Compound & Space group & System & Theory & Remark & Result \\
\hline
HfFe2 & Fd-3m, No. 227 & FM state & r2SCAN & doubtful: it includes the strain energy of another functional's geometry & E_f -0.23 eV atom⁻¹ \\
BaCo2B2O6 & I4/mcm, No. 140 & - & r2SCAN & - & largest local spin magnetic moment μ_spin 2.680 μ_B \\